Task: estimate the r2SCAN+rVV10 result for PbS [Pnma].
Answer: mean net atomic charge of Pb from Bader analysis 1.02 e and mean net atomic charge of S from Bader analysis -1.02 e

Q: What does r2SCAN meta-GGA give for ThMg3Rh4 [R-3m]?
A: The average volume per atom is 16.8 Å³ per atom.

Q: What does r2SCAN meta-GGA give for tetragonal CaMg3Ga4 [#123]?
A: The elastic stiffness constant C11 is 85.0 GPa, the elastic stiffness constant C12 is 17.9 GPa, the elastic stiffness constant C13 is 44.4 GPa, the elastic stiffness constant C33 is 63.6 GPa, the elastic stiffness constant C44 is 25.5 GPa and the elastic stiffness constant C66 is 15.0 GPa.

Q: What does r2SCAN+rVV10 give for orthorhombic La3AgN [#63]?
A: The imaginary part of the interband dielectric function at 3 eV is 6.6 and the imaginary part of the interband dielectric function at 5 eV is 6.0.

Task: estimate the r2SCAN meta-GGA result for TmNi10Si2 [P4/nmm].
Answer: volume-normalized absorption cross section of a small nanosphere in water (400–700 nm) 15 μm²/μm³ and volume-normalized absorption cross section of a small nanosphere in water (700–1350 nm) 4.5 μm²/μm³

Task: estimate the r2SCAN meta-GGA result for Cr3PtP4 [Pm].
Answer: saturation magnetization 0.38 T and P(EF) 32 %

Task: estimate the r2SCAN meta-GGA result for orthorhombic LaIn4 [#74].
Answer: E_f -0.48 eV atom⁻¹

Task: estimate the r2SCAN shifted to the HSE06 gap result for tetragonal Li2LaAlO4 [#121].
Answer: RI at 589 nm (polarization ⊥ c) 1.83 and refractive index along the c axis at 589 nm 1.86